gas-phase dissociative ionization e⁻ + AlMe2(vinyl) → AlMe2⁺ + C2H3 + 2 e⁻
functional: B2GP-PLYP-D3(BJ)//ωB97X-D3(BJ)
remark: not checked against measurements
thermochemical threshold at 0 K: 10.00 eV